Simulation summary

WVO₄ in P2₁/c, no. 14, +1.6% biaxial strain in the (010) plane by PET-OMat-S (machine-learned potential) -> energy relative to the unstrained cell 4.808 meV/atom, mean in-plane stress, positive in tension 4.202 GPa
Ta₃WS₈ in Imm2, no. 44, +2.4% biaxial strain in the (010) plane by PBE+D3(BJ) -> energy relative to the unstrained cell 17.00 meV/atom, mean in-plane stress, positive in tension 6.072 GPa
VMo₃N₄ in P3̄m1, no. 164, -1% biaxial strain in the (0001) plane by PET-OMat-S (machine-learned potential) -> energy relative to the unstrained cell 4.280 meV/atom, mean in-plane stress, positive in tension -7.166 GPa
CrFeB₈ in P2/m, no. 10, +1.2% biaxial strain in the (001) plane by MACE-MPA-0 (machine-learned potential) -> energy relative to the unstrained cell 3.292 meV/atom, mean in-plane stress, positive in tension 5.911 GPa
BaH₂ (barium hydride) in Pnma, no. 62, +2.4% uniaxial strain along [100] by DFT (PBEsol) -> energy relative to the unstrained cell 0.921 meV/atom, uniaxial stress, positive in tension 0.848 GPa
ZrNb₇ in P2/m, no. 10, -2.25% biaxial strain in the (100) plane by GFN1-xTB (tight binding) (remark: doubtful: the cell isn't fully relaxed) -> energy relative to the unstrained cell 11.29 meV/atom, mean in-plane stress, positive in tension -3.223 GPa
B2 cesium chloride, +1.5% biaxial strain in the (110) plane by PET-OMAD-S+D3(BJ) (machine-learned potential) -> energy relative to the unstrained cell 1.829 meV/atom, mean in-plane stress, positive in tension 0.591 GPa
HfZrO₄ (HZO) in P4̄m2, no. 115, +1.6% biaxial strain in the (001) plane, other dimensions held by PET-MAD-S 1.6 (machine-learned potential) -> energy relative to the unstrained cell 10.62 meV/atom, mean in-plane stress, positive in tension 9.190 GPa